Calculated properties

According to GGA-PBEsol, rhombohedral CaVSb2 (R3m) (remark: doubtful: it relaxed to a cell whose proportions differ from the given one's by over 8%) has a heat of formation of -0.34 eV per atom.
At the r²SCAN level, monoclinic KAg2PO3S (Cm) shows a theoretical density of 4.646 g/cc, a mean NN distance of 1.958 Å, a cell parameter a of 6.820 Å, a unit-cell parameter b of 7.560 Å, a lattice constant c of 5.980 Å and a β (conventional cell) of 122.0 °.
At the PET-MAD-S 1.6 (machine-learned potential) level, orthorhombic ordered PbSe0.25Te0.75 (Cmmm) shows a heat of formation of -0.55 eV per atom.
At the GGA-PBEsol level, Cs2SrCaBr6 (Fm-3m) shows a conduction-band effective mass of 0.34 mₑ.
According to WC, CsRb2KI4 (Cmmm) has a maximum zone-centre phonon frequency ω_max of the modelled cell of 101.6 cm⁻¹ and a Rb3KI4–Cs3KI4 mixing energy (Cmmm endmembers as reference) of -1.057 meV atom⁻¹.
At the rev-vdW-DF2 level, orthorhombic In2Ga2AsBi3 (Pmm2) shows an average DOS within approximately ±0.2 eV of the Fermi level of 0.131 states/eV per atom.
At the GGA-PBEsol level, trigonal LaAg2InO4 (P-3m1) shows a compression modulus of 105 GPa.
According to r²SCAN, orthorhombic ordered Cd0.2Mg0.8S0.4Se0.6 (Imm2) (remark: without LO-TO splitting) has a highest Γ-point phonon frequency of 363 cm⁻¹.
According to optB88-vdW, rhombohedral ordered Hg0.25Zn0.75S0.5Te0.5 (R3m) (remark: doubtful: it includes the strain energy of another functional's geometry) has a heat of formation of -0.48 eV per atom.
At the r²SCAN level, MgHg3TeSe3 (Cm) shows a calculated band-gap energy of 0.29 eV.
According to GGA-PBEsol, orthorhombic TiW3Si8 (Pmmm) has a calculated band-gap energy of 0.00 eV.
At the r²SCAN level, hexagonal CsAgTe (P6_3/mmc) (remark: without LO-TO splitting) shows a highest Γ-point phonon frequency of 126 cm⁻¹.